In experiments on Cu2ZnGeS4 (phase not stated), the electronic permittivity is 6.3 (Sellmeier extrapolation to infinite wavelength, spectroscopic ellipsometry). We ran r²SCAN on stannite-type copper zinc germanium sulfide and found that its r2SCAN-calculated ε$_{inf}$ is 8.09.